Calculated properties

With DFT-PBEsol, we obtain for Co2 Fe2 Mn1 Sc1 (Imm2) an enthalpy of mixing ΔH_mix from the F4̄3m end members ScMnFe₄ and ScMnCo₄ of -7.898 meV/atom, a Poisson's ratio ν_H in the Hill approximation of 0.282, a longitudinal wave speed c_L in a polycrystal of 5.780 km s⁻¹, a transverse wave speed c_T in a polycrystalline solid of 3.186 km s⁻¹ and a Debye characteristic temperature from elastic data of 454.6 K.